First-principles data

Formula & Space group & System & Theory & Ionization energy [eV] \\
\hline
α-Zn3V2O8 & - & (130)-oriented surface & DFT-r2SCAN & 7.93 \\
Nb2Ni3Se8 & Pbam, orthorhombic & (110)-oriented surface, spin polarisation off & DFT-r2SCAN & 5.32 \\